Simulation summary

| crystal | space group | system | theory | remark | result |
|---|---|---|---|---|---|
| amorphous oxide of In and Zn in the atomic ratio 1:3 | - | O atom (bonded to 1 In and 3 Zn; 2.77 Å from the defect) at interstitial H (charge +1; as a hydroxyl; nearest metals Zn at 2.5 Å, Zn at 2.5 Å, Zn at 2.6 Å, Zn at 2.6 Å and Zn at 2.6 Å) | HSE06 on r2SCAN geometries | such values missed their lab check; a learned potential made the glass; includes a lasting rearrangement of the glass; the sign means little, as η is near 1 | quadrupole coupling C_Q of ¹⁷O -1.94 MHz |
| B2H6 adsorbed at the bare (010) face of β-Ga2O3 | - | 0.73 intact molecules per nm² | RPBE-D3//r2SCAN+rVV10 | not checked against measurements; the surface is metastable, as it has a lower form; at best metastable, as a reacted form is lower in r2SCAN+rVV10 | adsorption energy (negative if bound) -0.49 eV |
| a-SiO2 with CH3 bonded to surface Si at 4.1 groups/nm² | - | C atom (in a molecule with no bond to the surface; bonded to H and 2 C; one of 5 alike) of intact adsorbed aniline, adsorption density 0.69 nm⁻² | r2SCAN ΔSCF on r2SCAN+rVV10 geometries | not checked against measurements; one small patch, and a learned potential made the glass | core-level C 1s binding-energy shift (relative to C bonded to H and 2 C in gaseous aniline, 1.39 and 1.40 Å from its heavy neighbours) -1.15 eV; initial-state part of the C 1s shift (relative to C bonded to H and 2 C in gaseous aniline, 1.39 and 1.40 Å from its heavy neighbours) -0.28 eV; final-state (screening) part of the C 1s shift (relative to C bonded to H and 2 C in gaseous aniline, 1.39 and 1.40 Å from its heavy neighbours) -0.87 eV |
| rock-salt ZrN | Fm-3m | interstitial C, in the lowest form on its migration path | r²SCAN | not checked against measurements | lowest principal value of the elastic dipole (positive if it expands the crystal) 11.0 eV; middle principal value of the elastic dipole (positive if it expands the crystal) 22.1 eV; highest principal value of the elastic dipole (positive if it expands the crystal) 22.1 eV |